DFT results

With r2SCAN, we obtain for the Ta_Hf defect (next to 3 N) in Hf3Zr3CN3 (Cm) (1 out of 9) a unit-cell edge length a of 5.617 Å, a lattice parameter b of 3.243 Å, a lattice parameter c of 15.80 Å, an average bond length at the dopant site (3 nearest neighbors) of 2.246 Å and a relative change in volume per atom of -0.935 %.

Calculations on Ba3LaMg10Si6 (I4mm) with r2SCAN yield a V/N of 25 Å³ per atom.

With MACE-MPA-0 (machine-learned potential), we obtain for Ti4FeZn (P4/mmm) a second-order elastic constant C44 of 92.66 GPa, a ν (Hill average) of 0.303, a polycrystalline longitudinal sound velocity of 6.231 km s⁻¹, a polycrystalline transverse sound velocity of 3.312 km s⁻¹ and a Debye temperature from elastic wave velocities of 442.4 K.

With r2SCAN, we obtain for the S_B defect (site 2 of 4) in beta-B3Si (1 out of 48) a unit-cell edge length a of 8.371 Å, a lattice parameter b of 12.66 Å, a lattice parameter c of 6.218 Å, an average bond length at the dopant site (6 nearest neighbors) of 2.345 Å and a relative change in volume per atom of 1.114 %.

Calculations on a (010)-oriented MnCo2 surface (Cmcm) (19.0 Å slab) with mBEEF yield a DOS near EF (about ±0.2 eV) of 1.060 states/eV per atom, a spin polarization ratio near the Fermi energy of -41.44 % and a largest on-site spin moment of 3.284 Bohr magnetons.

Calculations on Fe substituting for Co in Heusler Co2MnGa (Fm-3m) (1 in 16) with PBEsol (remark: doubtful) yield a substitution energy of 0.3 eV.

With OFR2, we obtain for a neutral Cu vacancy (site 2 of 2) in Ni3Cu4 (I4/mmm) (35-atom cell) (remark: doubtful) a spin polarization ratio near the Fermi energy of -31.36 % and a total magnetic moment per cell of 5.404 Bohr magnetons.

Calculations on WMoRu5Co (Amm2) with HSE06 yield a DOS near EF (about ±0.4 eV) of 0.604 states/eV per atom.

With PBEsol, we obtain for the As_S defect (site 3 of 4) in Ca2GeS4 (P21) (1 out of 16) a total magnetic moment per cell of 1 Bohr magnetons and a largest on-site spin moment of 0.353 Bohr magnetons.

Calculations on the (100) surface of HfTiSi (P4/nmm) (11.2 Å film) with AM05 yield a DOS near EF (about ±0.2 eV) of 1.038 states/eV per atom.

Calculations on the V_Al^{0} defect in Hf2Cr3Al (R-3m) (24-atom supercell) with rMS-RPBEl yield a DOS near EF (about ±0.4 eV) of 1.198 states/eV per atom.

With r2SCAN+SOC, we obtain for Nb4IrPd3Si4 (Pm) a DOS near EF (about ±0.4 eV) of 0.489 states/eV per atom.

Calculations on the Ba_K defect in K2HfNbO6 (Fm-3m) (1 out of 8) with r2SCAN yield a substitution energy of -4.9 eV.

Calculations on the (10-11) surface of CaO (P63/mmc) (8.3 Å film) with r2SCAN yield a conduction band minimum below the vacuum level of 2.7 eV. Measurements on CaO (Fm-3m) find an electron affinity of 0.8 eV (approximate).

Calculations on a (110)-oriented Sr4SSe3 surface (P2/c) (11.0 Å slab) with PBEsol yield a valence band maximum below the vacuum level of 4.7 eV.

With r2SCAN, we obtain for a (001)-oriented YCrO3 surface (Pnma) (10.4 Å slab) (remark: not the ground state) a magnetization M of 0.6 μB/atom.